MgY (space group Pm$\bar{3}$m) (in the unit cell of MgLa) was studied in MACE-MPA-0 (machine-learned potential), where its bulk modulus equals 28 GPa. In the lab, unstrained MgY (Pm-3m) shows a bulk modulus of 42 GPa (Voigt average from measured stiffnesses). Within HSE06, Al4CN2Se (space group I-42m) is found to have a bulk modulus of 151 GPa. ordered Mg$_{0.4}$Cd$_{0.4}$Zn$_{0.2}$S (space group P1) (P1-ordered, unlike-pair fraction 60%) was studied in PET-OMAD-S+D3(BJ) (machine-learned potential), where its bulk modulus equals 65 GPa. Within HSE06, CdWN$_2$ (space group P6$_3$/mmc) is found to have a bulk modulus of 246 GPa. Mg$_2$Ga$_2$S$_2$Se$_3$ (space group P$\bar{3}$m1) was studied in optPBE-vdW, where its bulk modulus equals 34 GPa. Within PBEsol, BeHg2SSe2 (space group Cmc21) is found to have a bulk modulus of 63 GPa. KBa$_2$O$_6$I (space group Fm$\bar{3}$m) was studied in WC, where its bulk modulus equals 80 GPa. Cu$_5$Pt$_3$ (space group P4/mmm) was studied in EAM (force field), where its bulk modulus equals 170 GPa.